Within GGA-PBEsol, Sc2ZnSi in P4/mmm is found to have a density of states within about 0.2 eV of the Fermi level of 0.682 states/eV per atom and a mean Fermi velocity of 2.933 10⁵ m/s.

Within RPBE, BaSrTa2O6 in P4/mmm is found to have a density of states within about 0.2 eV of the Fermi level of 0.248 states/eV per atom.

Heusler LiAg2Sn in Fm-3m was studied in GGA-PBE, where its density of states within about 0.2 eV of the Fermi level equals 0.240 states/eV per atom, its mean Fermi velocity equals 11.61 10⁵ m/s, its shear modulus (Hill average) equals 17.89 GPa, its Young's modulus (Hill average) equals 48.84 GPa, its elastic constant C11 equals 67.01 GPa and its elastic constant C12 equals 57.17 GPa.

TiWN2 in P4/mmm was studied in GGA-PBEsol, where its density of states within about 0.2 eV of the Fermi level equals 0.502 states/eV per atom and its mean Fermi velocity equals 6.520 10⁵ m/s.

WReS4 in P-6m2 was studied in rev-vdW-DF2, where its density of states within about 0.2 eV of the Fermi level equals 0.546 states/eV per atom, its spin polarisation near the Fermi level equals 15.15 % and its largest spin moment on one atom equals 0.397 μB.

A nanosheet of MoReS2Se2 (strained +1% along both in-plane axes) was studied in PBE+SOC, where its density of states within about 0.2 eV of the Fermi level equals 0.558 states/eV per atom.

Within GGA-PBEsol, TiTaRu2 in P4/mmm (ε_biax = -2% in the (110) plane) is found to have a density of states within about 0.2 eV of the Fermi level of 0.768 states/eV per atom, a mean Fermi velocity of 3.301 10⁵ m/s, an energy relative to the unstrained cell of 14.44 meV/atom and a mean in-plane stress, positive in tension of -7.540 GPa.

Pt2Pd3Ge2Si3 in P3m1 (under an applied pressure of 2.5 GPa) was studied in DFT-LDA, where its density of states within about 0.2 eV of the Fermi level equals 0.400 states/eV per atom.

Within GGA-PBE, EuNi2Ge2 in I4/mmm (uniaxial strain ε = -1.5% along [110]) (remark: doubtful) is found to have a density of states within about 0.2 eV of the Fermi level of 1.317 states/eV per atom and a spin polarisation near the Fermi level of 45.15 %.

Within DFT-LDA, NbWSi in P-62m is found to have a density of states within about 0.2 eV of the Fermi level of 0.390 states/eV per atom.

La2MnCoSi2 in P-4m2 (+2% biaxial strain in the (001) plane) was studied in DFT-LDA, where its density of states within about 0.2 eV of the Fermi level equals 0.902 states/eV per atom and its largest spin moment on one atom equals 0.000 μB.

Fe2NiSi in F-43m was studied in revPBE, where its density of states within about 0.2 eV of the Fermi level equals 0.842 states/eV per atom, its mean Fermi velocity equals 3.093 10⁵ m/s, its spin polarisation near the Fermi level equals -47.90 % and its largest spin moment on one atom equals 2.565 μB.

Within PW91, breithauptite (NiSb) is found to have a density of states within about 0.2 eV of the Fermi level of 0.516 states/eV per atom and a mean Fermi velocity of 6.560 10⁵ m/s.

Within GGA-PBE, NbW2Mo2 in Fmmm (+2% biaxial strain in (100), no Poisson relaxation) is found to have a density of states within about 0.2 eV of the Fermi level of 0.503 states/eV per atom.

Within PW91, ThCr2Si2-type BaRh2As2 (uniaxial strain ε = +1% along [100]) is found to have a density of states within about 0.2 eV of the Fermi level of 0.773 states/eV per atom, an energy relative to the unstrained cell of 0.782 meV/atom and a uniaxial stress, positive in tension of 0.922 GPa.

L10 VIr in P4/mmm (ε_biax = +1.5% in the (001) plane) was studied in r2SCAN meta-GGA, where its density of states within about 0.2 eV of the Fermi level equals 1.075 states/eV per atom, its mean Fermi velocity equals 4.196 10⁵ m/s and its mean in-plane stress, positive in tension equals 6.581 GPa.